Calculated properties

r²SCAN predicts that Ce:HfO₂ in the antipolar Pbca phase, 12.5 cation% Ce (in-plane lattice fixed to the polar phase's (111) plane at +2% biaxial strain, most stable orientation of this phase, one Hf₂₈Ce₄O₆₄ special quasirandom structure) (remark: not checked against measurements) has a relative energy with respect to the ferroelectric Pca2_1 film of 6.5 meV per formula unit.
r²SCAN predicts that one F atom captured by the Ta monovacancy in Ta₅N₆ in P6₃/mcm (energetically preferred Ta site, 2 Ta and 4 N in the coordination shell of F) (remark: the real crystal is probably full of vacancies, unlike this ideal one) has a Bader charge on F of -0.70 e and a V_Bader(F) of 9.3 Å3.
HISS predicts that N on O's site near the interface of amorphous HfO2 on amorphous InGa3Zn2O8 (0.1 Å into the amorphous InGa3Zn2O8 from interface 1, at a site bonded to 2 Hf + 1 In) (remark: one site in one model; includes a wider rearrangement of the stack; not converged with the cell's size; the same calculation in HSE06 missed its lab check) has a U_eff (q = +4) of 0.74 eV and a U_eff (q = +3) of 0.42 eV.
LAK on r2SCAN geometries predicts that a Zn atom (bonded to 4 O; 3.34 Å from the defect) at an O vacancy (charge 0; the missing O was bonded to 1 Ga and 2 Zn; nearest metals Zn at 1.6 Å, Zn at 1.6 Å, Ga at 1.6 Å, Zn at 3.3 Å and Zn at 3.4 Å) in amorphous Ga-Zn-O with Ga:Zn = 1:2 (remark: such values missed their lab check; a learned potential made the glass) has a C_Q (e²qQ/h) of ⁶⁷Zn of 15.5 MHz.
DD-RSH-CAM gives a substitutional Mo impurity at the Zn site in ordered Mg₀.₅Zn₀.₅Se in P-4m2 (ordered alloy) (remark: less sure for a partly filled d or f shell) a (1+/2+) thermodynamic transition level above the valence band edge of 1.11 eV, a (1+/2+) thermodynamic transition level below the conduction band edge of 2.64 eV, a (0/1+) thermodynamic transition level above the valence band edge of 1.95 eV, a (0/1+) thermodynamic transition level below the conduction band edge of 1.80 eV, a (1−/0) thermodynamic transition level above the valence band edge of 3.14 eV and a (1−/0) thermodynamic transition level below the conduction band edge of 0.62 eV.
TASK on r2SCAN geometries gives the P-4m2 phase of GaAlAs₂ with carbon substituted for 3.12% of its gallium atoms (3.4×10²⁰ dopants per cm³) (ordered-alloy model without spin-orbit coupling, periodic arrangement of neutral dopant atoms, undoped bulk r2SCAN cell dimensions) (remark: not checked against measurements) a theoretical mean energy of the in-gap dopant band (minority spin, VBM = 0) of 1.45 eV, a theoretical lower edge of the minority-spin impurity band in the gap relative to the VBM of 1.07 eV, a theoretical top of the minority-spin in-gap impurity band relative to the VBM of 1.56 eV, a minority-spin in-gap impurity band filling of 26 %, a C character of the minority-spin in-gap impurity band of 22 % and a weight of the minority-spin in-gap impurity band on the neighbors of C of 37 %.
HSE06 at r2SCAN's lattice gives B on Be's site next to a vacancy of O in wurtzite BeO in P63mc (charge +1, C3v symmetry) a mean separation of the defect's boron atom from 3 neighbouring oxygen atoms of 1.522 Å.
r2SCAN on HSE06 geometries predicts that a Li–Sc defect pair (Li_Ga–Sc_Ga) in GaN (charge -1, spin 1/2, about C1 symmetry, nucleus: Ga with 4 N at 1.92 to 1.95 Å, 1.95 Å from the atom with the most spin) (remark: the isotropic part lacks core polarization; in a test radical the isotropic part was over 25% off the all-electron value) has a ⁶⁹Ga isotropic hyperfine coupling of -94.9 MHz and a ⁶⁹Ga anisotropic hyperfine parameter b (A∥ = a + 2b) of 2.41 MHz.
r2SCAN+rVV10 gives a normal Si-N bond in the near-interface region of the Si₃N₄/Si(001) stack (1.8 Å into the amorphous Si3N4 from interface 1, total charge 0, reaction: among the atoms of Si-N + H2O, a step that breaks Si-N and O-H and forms Si-O and N-H) (remark: one path at one site in one model; not checked against measurements) an energy of the initial state with respect to the neutral site plus free H₂O of -0.04 eV and an energy of the final state with respect to the neutral site plus free H₂O of -0.20 eV.
r²SCAN predicts that a P–vacancy defect pair (P_Si–V_Si) in 4H-SiC (h and k Si sites, moment 3 μB for q = 0 and 2 μB for q = -1, metastable structure for q = 0) (remark: such barriers missed their lab check, and real ones can be far lower) has a Marcus barrier for electron capture in charge state 0 of 0.98 eV, a classical hole capture barrier at charge -1 from the configuration coordinate diagram of 1.18 eV and a Marcus activation energy for hole capture by the defect in charge state -1 of 1.04 eV.
rev-vdW-DF2 gives the reaction N2H4* → NH2NH* + H* on Ru(0001) precovered with 2.0 tmm per nm² (1.02 nm² cell, tmm: trimethylenemethane) (remark: this method missed its lab check on clean surfaces' barriers; any barrier to entering the layer is left out) an ETS − E(gas-phase reactant) of -0.62 eV.
r2SCAN+rVV10 predicts that polar orthorhombic (Pca21) HfO2 with Al on 12.5% of the cation sites and compensating vacancies on 3.12% of the O sites ((111) film at -2% biaxial strain, one quasi-random Hf28Al4O62 cell, uniform polarization reversal through the tetragonal structure) (remark: not checked against measurements; a more distorted form of the stress-free polar phase is lower; the path passes a structure below both polar states; the tetragonal structure is distorted) has an energy barrier for polarization reversal of 15.7 meV per formula unit.
r2SCAN+rVV10 predicts that wurtzite GaN with 37.5% Mg and 12.5% Mo on the cation sublattice (0 GPa, Ga₂₄Mg₁₈Mo₆N₄₈ quasirandom supercell, single configuration) has an effective coordination number (ECN) of N of 3.6 and a mean interatomic distance from N to its bonded neighbors of 1.960 Å.
r2SCAN with semicore states gives an O atom (bonded to 3 Ga at 1.83 to 1.93 Å) in amorphous In-Ga-O with In:Ga = 1:5 (defect-free, melt-quenched sample 6) (remark: such values missed their lab check; a learned potential made the glass) an electric quadrupole coupling constant C_Q of the O-17 nucleus of 5.22 MHz.
PBEsol predicts that boundary diffusion of B along the Σ5 (001) TGB in face-centered cubic Ir (remark: the same calculation in r2SCAN missed its lab check) has a boron interstitial migration energy in the [-130] direction of 1.85 eV.
B2GP-PLYP-D3(BJ)//ωB97X-D3(BJ) gives the gas-phase dissociation Ru(CO)4(py) → Ru(CO)3(py) + CO (py: pyridine) (remark: not checked against measurements) a D_0 of 1.16 eV.